Computed values

With PBEsol on rescaled r2SCAN geometries, we obtain for a free-standing [001] nanowire (d = 0.75 nm) of TiAl3 (space group I4/mmm, #139) (D022 structure, 24 atoms per repeat, as Al18Ti6, 300 K, current along the wire) (remark: not checked against measurements; partly reconstructed from the ideal cut) a ballistic conductance G_b of 1.34 G₀, a ballistic Landauer conductance per cross-sectional area G/A of 0.237 ×10¹⁵ S/m², a ballistic conductance per unit area relative to bulk of 0.473, a ratio of electrical conductivity to that of the bulk for a common constant relaxation time of 0.163 and a majority-spin ballistic conductance fraction G_maj/(G_maj + G_min) of 13 %. Calculations on a free-standing 1.56 nm diameter [2-1-10] nanowire of TaN (space group P-6m2) (52 atoms per repeat, as Ta26N26, 300 K, current along the wire) with r2SCAN meta-GGA (remark: not checked against measurements; magnetic here, unlike the bulk, perhaps spuriously; another spin state competes) yield a ballistic conductance at -0.2 eV relative to the Fermi level of 10.5 G₀, a ballistic conductance at -0.1 eV relative to the Fermi level of 9.56 G₀, a ballistic conductance at +0.1 eV relative to the Fermi level of 9.32 G₀ and a ballistic conductance at +0.2 eV relative to the Fermi level of 9.76 G₀. Calculations on a free-standing [111] nanowire (d = 1 nm) of AlSc (space group Pm-3m, #221) (24 atoms per repeat, as Al12Sc12, 300 K, current along the wire) with PBEsol on rescaled r2SCAN geometries (remark: not checked against measurements; partly reconstructed from the ideal cut) yield a ballistic conductance at -0.2 eV relative to the Fermi level of 1.69 G₀, a ballistic conductance at -0.1 eV relative to the Fermi level of 1.75 G₀, a ballistic conductance at +0.1 eV relative to the Fermi level of 1.55 G₀ and a ballistic conductance at +0.2 eV relative to the Fermi level of 1.39 G₀. With RPBE on rescaled r2SCAN geometries, we obtain for a free-standing 1.08 nm diameter [2-1-10] nanowire of Ta2N (space group P-3m1) (21 atoms per repeat, as Ta14N7, 300 K, current along the wire) (remark: not checked against measurements) a ballistic conductance G_b of 4.40 G₀, a ballistic Landauer conductance per cross-sectional area G/A of 0.367 ×10¹⁵ S/m², a ballistic conductance per unit area relative to bulk of 0.540, a ratio of electrical conductivity to that of the bulk for a common constant relaxation time of 0.244 and a majority-spin ballistic conductance fraction G_maj/(G_maj + G_min) of 48 %. Calculations on a free-standing [001] nanowire (d = 0.94 nm) of HfAl3 (space group I4/mmm, #139) (D022 structure, 36 atoms per repeat, as Al27Hf9, 300 K, current along the wire) with RPBE on rescaled r2SCAN geometries (remark: not checked against measurements; partly reconstructed from the ideal cut; a lower structure may have been missed) yield a ballistic conductance G_b of 1.92 G₀, a ballistic Landauer conductance per cross-sectional area G/A of 0.210 ×10¹⁵ S/m², a ballistic conductance per unit area relative to bulk of 0.453 and a ratio of electrical conductivity to that of the bulk for a common constant relaxation time of 0.113. With RPBE on rescaled r2SCAN geometries, we obtain for a free-standing [100] nanowire (d = 0.62 nm) of ZrAl3 (space group I4/mmm, #139) (D023 structure, 7 atoms per repeat, as Al5Zr2, 300 K, current along the wire) (remark: not checked against measurements) a ballistic conductance G_b of 3.91 G₀, a ballistic Landauer conductance per cross-sectional area G/A of 0.985 ×10¹⁵ S/m², a ballistic conductance per unit area relative to bulk of 2.30, a ratio of electrical conductivity to that of the bulk for a common constant relaxation time of 1.60 and a majority-spin ballistic conductance fraction G_maj/(G_maj + G_min) of 39 %. Calculations on a free-standing [100] nanowire (d = 2.33 nm) of AlNi (space group Pm-3m, #221) (104 atoms per repeat, as Al52Ni52, 300 K, current along the wire) with r2SCAN meta-GGA (remark: not checked against measurements) yield a ballistic conductance G_b of 42.2 G₀, a ballistic Landauer conductance per cross-sectional area G/A of 0.768 ×10¹⁵ S/m², a ballistic conductance per unit area relative to bulk of 0.778 and a ratio of electrical conductivity to that of the bulk for a common constant relaxation time of 0.457. Calculations on a free-standing [100] nanowire (d = 0.47 nm) of HfSi2 (space group Cmcm, #63) (4 atoms per repeat, as HfSi3, 300 K, current along the wire) with PBEsol on rescaled r2SCAN geometries (remark: not checked against measurements) yield a ballistic conductance G_b of 2.05 G₀, a ballistic Landauer conductance per cross-sectional area G/A of 0.909 ×10¹⁵ S/m², a ballistic conductance per unit area relative to bulk of 2.42, a ratio of electrical conductivity to that of the bulk for a common constant relaxation time of 3.00 and a majority-spin ballistic conductance fraction G_maj/(G_maj + G_min) of 51 %. With r2SCAN meta-GGA, we obtain for a free-standing [0001] nanowire (d = 0.95 nm) of VSi2 (space group P6222, #180) (36 atoms per repeat, as V12Si24, 300 K, current along the wire) (remark: not checked against measurements; magnetic here, unlike the bulk, perhaps spuriously) a ballistic conductance at -0.2 eV relative to the Fermi level of 2.28 G₀, a ballistic conductance at -0.1 eV relative to the Fermi level of 1.63 G₀, a ballistic conductance at +0.1 eV relative to the Fermi level of 1.12 G₀ and a ballistic conductance at +0.2 eV relative to the Fermi level of 1.71 G₀. With r2SCAN meta-GGA, we obtain for a free-standing 0.64 nm diameter [110] nanowire of Mo3Al (space group Pm-3n) (15 atoms per repeat, as Al4Mo11, 300 K, current along the wire) (remark: not checked against measurements; another spin state competes) a ballistic conductance G_b of 2.14 G₀, a ballistic Landauer conductance per cross-sectional area G/A of 0.509 ×10¹⁵ S/m², a ballistic conductance per unit area relative to bulk of 1.02 and a ratio of electrical conductivity to that of the bulk for a common constant relaxation time of 0.502. With PBEsol on rescaled r2SCAN geometries, we obtain for a free-standing 0.63 nm diameter [100] nanowire of Ta2Si (space group I4/mcm) (12 atoms per repeat, as Ta8Si4, 300 K, current along the wire) (remark: not checked against measurements) a ballistic conductance at -0.2 eV relative to the Fermi level of 1.74 G₀, a ballistic conductance at -0.1 eV relative to the Fermi level of 1.85 G₀, a ballistic conductance at +0.1 eV relative to the Fermi level of 1.63 G₀ and a ballistic conductance at +0.2 eV relative to the Fermi level of 2.20 G₀. Calculations on a free-standing [110] nanowire (d = 1.83 nm) of AlRu (space group Pm-3m, #221) (84 atoms per repeat, as Al42Ru42, 300 K, current along the wire) with r2SCAN meta-GGA (remark: not checked against measurements; magnetic here, unlike the bulk, perhaps spuriously; functionals differ widely on its moments; the k-mesh may miscount a channel) yield a ballistic conductance at -0.2 eV relative to the Fermi level of 17.8 G₀, a ballistic conductance at -0.1 eV relative to the Fermi level of 18.5 G₀, a ballistic conductance at +0.1 eV relative to the Fermi level of 15.9 G₀ and a ballistic conductance at +0.2 eV relative to the Fermi level of 15.7 G₀. Calculations on a free-standing [2-1-10] nanowire (d = 0.59 nm) of TaSi2 (space group P6222, #180) (9 atoms per repeat, as Ta3Si6, 300 K, current along the wire) with PBEsol + non-self-consistent spin-orbit coupling on rescaled r2SCAN geometries (remark: not checked against measurements; partly reconstructed from the ideal cut; very sensitive to the Fermi level) yield a ballistic conductance G_b of 1.03 G₀, a ballistic Landauer conductance per cross-sectional area G/A of 0.296 ×10¹⁵ S/m², a ballistic conductance per unit area relative to bulk of 0.795 and a ratio of electrical conductivity to that of the bulk for a common constant relaxation time of 1.01.